DFT results

Sc2Ti2O7 (Fd-3m); HSE06; heat of formation: -3.36 eV per atom
monoclinic GeSeS (P2_1/c); HSE06+D3; heat of formation: -0.34 eV per atom
rhombohedral La2Rh3Ga (R-3m); r2SCAN; heat of formation: -0.86 eV per atom
Hf8O15 (P1), no spin; r2SCAN; heat of formation: -3.67 eV per atom
orthorhombic Li2Ba5Sr4 (Pbam); r²SCAN+rVV10; heat of formation: 0.00 eV per atom
tetragonal KRu2P2 (I4/mmm); r²SCAN+rVV10; heat of formation: -0.71 eV per atom
tetragonal LuTiSb (I4/mmm); r2SCAN; heat of formation: -0.79 eV per atom
Cu3TaTe4 (P-43m); r²SCAN+rVV10; heat of formation: -0.07 eV per atom
cubic TlTcO3 (Pm-3m); r2SCAN; heat of formation: -1.28 eV per atom
monoclinic ScGe3Te6 (P2_1/m); r²SCAN+rVV10; heat of formation: -0.32 eV per atom
orthorhombic Mn3Ir5 (Cmmm); r2SCAN; heat of formation: -0.33 eV per atom
1T-chromium diselenide; optB88-vdW; heat of formation: -0.48 eV per atom
orthorhombic ScGe3 (Cmcm); r2SCAN; heat of formation: -0.38 eV per atom
W5CoB18 (P3m1); r2SCAN; heat of formation: -0.18 eV per atom
1T-Sc2CCl2; r²SCAN+rVV10; heat of formation: -1.88 eV per atom
tetragonal BiOS (I4/mmm); r²SCAN+rVV10; heat of formation: -0.92 eV per atom
trigonal BiGeTe3 (P-31m); r²SCAN+D4; heat of formation: -0.19 eV per atom
hexagonal Cd7Ga (P-6m2); PBEsol; heat of formation: 0.03 eV per atom
tetragonal TiTa2 (I4/mmm); r2SCAN; heat of formation: 0.08 eV per atom
cubic Y3Fe2Ga3O12 (Ia-3d); r²SCAN+U; heat of formation: -2.79 eV per atom
monoclinic Cu3In3O8 (C2/m); r2SCAN; heat of formation: -1.21 eV per atom
beta-Ti3Au (Pm-3n), no spin; r2SCAN; heat of formation: -0.39 eV per atom
Au2Al2Te3Se (C2); r²SCAN+rVV10; heat of formation: -0.35 eV per atom
monoclinic sodium monosilicide (C2/c); r2SCAN; heat of formation: -0.07 eV per atom
Ni6Sn2B (Fm-3m); r²SCAN+rVV10; heat of formation: -0.21 eV per atom
orthorhombic Pr2PtO4 (Cmce); r2SCAN; heat of formation: -2.74 eV per atom
monoclinic Sr8Cu8BrF31 (Cm); r²SCANh; heat of formation: -3.06 eV per atom
BiGa28Al3O48 (P1); r²SCANh; heat of formation: -2.17 eV per atom
cubic PdCd4 (Im-3m); r2SCAN; heat of formation: -0.18 eV per atom
La11V12O36 (P1); r²SCAN+U; heat of formation: -3.21 eV per atom
Ba2InIrO6 (P-3m1); r2SCAN; heat of formation: -2.04 eV per atom
monoclinic Li12Pa3NbSe16 (C2); r2SCAN; heat of formation: -1.44 eV per atom